Calculated properties

r2SCAN run on YScIrO6 (space group #163) finished: hole effective mass mh* in the (001) plane = 3.5 m_0, effective mass of holes in the c direction = 4.3 m_0